Q: What does DFT-PBEsol give for the H_i defect in ZB InAs (charge +1) (remark: the host's gap nearly or wholly closes in this functional; rough, as an atom is too loosely held to be harmonic)?
A: The smallest eigenvalue of the on-site force-constant matrix of H is 0.4 eV/Å², the intermediate principal value of the onsite force-constant tensor Φii of the hydrogen atom is 0.4 eV/Å² and the on-site IFC of H (stiffest axis) is 14.9 eV/Å².

Q: What does DFT (r2SCAN) give for the H_N defect in beta-Si3N4 in P63/m (2c (on the threefold axis) N site, neutral, H relaxed off the site) (remark: rough, as an atom is too loosely held to be harmonic)?
A: The smallest eigenvalue of the on-site force-constant matrix of H is 1.9 eV/Å², the intermediate principal value of the onsite force-constant tensor Φii of the hydrogen atom is 2.9 eV/Å² and the on-site IFC of H (stiffest axis) is 23.5 eV/Å².

Task: estimate the DFT-PBEsol result for the H_i defect in wurtzite InN (charge +1) (remark: from a small supercell, whose images affect the defect strongly; the host's gap nearly or wholly closes in this functional; rough, as an atom is too loosely held to be harmonic).
Answer: smallest eigenvalue of the on-site force-constant matrix of H 2.4 eV/Å², intermediate principal value of the onsite force-constant tensor Φii of the hydrogen atom 2.5 eV/Å² and on-site IFC of H (stiffest axis) 33.0 eV/Å²

Q: What does DFT-PBEsol give for the H_i defect in diamond-cubic Ge (charge +1) (remark: the host's gap nearly or wholly closes in this functional; rough, as an atom is too loosely held to be harmonic)?
A: The smallest eigenvalue of the on-site force-constant matrix of H is 0.3 eV/Å², the intermediate principal value of the onsite force-constant tensor Φii of the hydrogen atom is 0.3 eV/Å² and the on-site IFC of H (stiffest axis) is 12.7 eV/Å².